Cr on CdS(0001)
functional: r²SCAN
interfacial energy: 1.09 J m⁻²

P63/mmc Ti2InN(0001) on Fd-3m Ge(111)
functional: r²SCAN+rVV10
shortest film–substrate distance: 2.55 Å
interfacial dipole: -0.0588 eV

Sn (110) [I4_1/amd]/TiSi2 (010) [Fddd], fit 4
functional: r²SCAN+rVV10
interface separation energy: 1.74 J m⁻²
shortest film–substrate distance: 2.77 Å
Φ(Sn) − Φ(TiSi2): 0.183 eV

Al (110) [Fm-3m] contact on RbNdSe2 (10-14) [R-3m]
functional: r²SCAN+rVV10 with HSE06 band edges
remark: this method failed a lab check: a barrier's change between two metals on one substrate; 4f levels left out
electron injection barrier: 0.646 eV
hole injection barrier: 1.86 eV

CuZn (110) on a MoN-terminated δ-MoN-structured MoN (11−20) substrate
functional: r²SCAN+rVV10
work of interfacial separation per unit area: 2.54 J m⁻²
W_adh (upper limit 2 × metal surface energy): 2.54 J m⁻²
contact angle: 54.9 degrees
interfacial separation: 2.16 Å

Mo0.5W0.5S2/PtTeS vdW heterojunction
functional: r²SCAN+rVV10
binding energy E_b: 16.5 meV Å⁻²
interlayer spacing: 3.31 Å
interfacial dipole: -0.127 eV

P63/mcm Zr5Al3C(10-11) on F-43m SiC(110)
functional: r²SCAN+rVV10
remark: this method failed a lab check: work of separation
interface separation energy: 3.42 J m⁻²

Ni3C (11-23) [R-3c]/Pd20Te7 (11-20) [R-3]
functional: r²SCAN+rVV10
interface separation energy: 2.86 J m⁻²
shortest film–substrate distance: 2.08 Å
Φ(Ni3C) − Φ(Pd20Te7): 0.207 eV

MgO (100) [Fm-3m]/CdTe (110) [F-43m], fit 2
functional: r²SCAN+rVV10
interface separation energy: 0.232 J m⁻²
shortest film–substrate distance: 3.18 Å
interfacial dipole: -0.219 eV

W5Si3 (100) [I4/mcm]/CdP2 (010) [Pna2_1]
functional: r²SCAN+rVV10
shortest film–substrate distance: 2.44 Å
interfacial dipole: 0.819 eV

Y0.5Bi0.5ScO3–Sr0.5Pb0.5Sn0.5Ti0.5O3 heterointerface grown on K0.5Ag0.5NbO3(001)
functional: a dielectric-dependent hybrid + spin-orbit coupling
valence band step from Sr0.5Pb0.5Sn0.5Ti0.5O3 to Y0.5Bi0.5ScO3: 0.511 eV
calculated bandgap of Y0.5Bi0.5ScO3: 4.19 eV
calculated bandgap of Sr0.5Pb0.5Sn0.5Ti0.5O3: 3.84 eV

P-3m1 Ta2C(0001) on R3m InSe(0001)
functional: r²SCAN+rVV10
shortest film–substrate distance: 2.52 Å
interfacial dipole: -0.0626 eV